Computed values

compound  method  remark  bond dissociation energy at 298 K (as an enthalpy) [kJ mol⁻¹]
the gas-phase reaction SnPh4 → SnPh3 + Ph  ωB97M(2)//PBE0-D3(BJ)  not checked against measurements  342.3